Simulation summary

A neutral cadmium vacancy in CsCl-type CdY (Cd-rich) was studied in DFT (r2SCAN), where its unrelaxed defect formation energy equals 1.80 eV.